Computed values

* Pt5Se7Te3 (P1): rVV10 electronic density of states near the Fermi level (within about 0.4 eV) 0.338 states/eV per atom
* CoCuO₃ (R3̄, No. 148), Rh_Co defect, 1 of 8 replaced: HSE (remark: doubtful: the cells may be in different spin or electronic states, so their differences needn't come from the stated change) net spin magnetization integrated over the cell 16 μB